fluorite-type PtGa2 [Fm-3m], +1% uniaxial strain along [001] by HSE06 hybrid DFT (remark: without LO-TO splitting) → highest-frequency Γ mode without LO–TO splitting 169 cm^-1
MgCaSr2O4 [I-4m2] by r2SCAN+D3(BJ) (remark: doubtful: the cell and its end members may not have kept one structure) → formation energy referenced to the I41/amd phases of SrCaO2 and SrMgO2 26.53 meV atom⁻¹
Ba3LaN4 [I4/mmm] by GGA-PBEsol → E_f -0.42 eV/atom
PdTe5 [P-1] by GGA-PBEsol → volume 27.8 A^3/atom
gamma-InSe [R3m], -2% biaxial strain in the (0001) plane by HSEsol → calculated Eg (direct) 1.439 eV; vs measured: unstrained InSe (rhombohedral, R3m): smallest direct gap = 1.35 eV
Pt2S2ClF3 [P1] by rVV10 → E_f -0.95 eV/atom
AlIn5N5As [P3m1] by r2SCAN meta-GGA → E_f -0.17 eV/atom
SnTi3 [Pm-3m], ε_biax = +0.8% in the (001) plane by BEEF-vdW → volume 18.1 A^3/atom
ordered GaAs0.4Sb0.6 [R-3m] by GGA-PBEsol → crystallographic density Dx 6.726 g/cm3, average distance from each atom to its closest neighbor 2.719 Å, length of lattice vector a 3.856 Å, c 49.67 Å, mean Ga-site bond distance (CN = 6) 2.779 Å
Al3Rh2Mn [P4/mmm], ε_biax = +1% in the (110) plane by MACE-MPA-0 (machine-learned potential) → lowest ω_opt(Γ) (< 0 if imaginary) 93.16 cm^-1
Ga2MoVTa2 [P-4m2] by r2SCAN meta-GGA → volume 15.7 A^3/atom
TiZrSn2S4Se4 [C2/m] by optB88-vdW → volume 24.4 A^3/atom
AgRbSb2S4 [C2] by SG4 → hole effective mass (harmonic mean over directions) 0.571 m0
AuYCa2O6 [Fm-3m] by GGA-PBEsol → lowest ω_opt(Γ) (< 0 if imaginary) -223.7 cm^-1, mean clamped-ion dielectric constant 5.305, polarization-averaged long-wavelength refractive index 2.303, birefringence Δn (ne − no) 0.000
Nb3Au2 [I4/mmm], +1.5% uniaxial strain along [100] by PET-OMat-S (machine-learned potential) → energy relative to the unstrained structure 1.466 meV atom⁻¹, tension-positive uniaxial stress 1.730 GPa
Ge2SiN4 [Imma], ε_biax = -1.5% in the (001) plane by r2SCAN meta-GGA → length of lattice vector a 5.594 Å, b 5.621 Å, c 8.153 Å, crystallographic density Dx 5.943 g/cm3, average distance from each atom to its closest neighbor 1.881 Å, min. Si–1NN distance 1.893 Å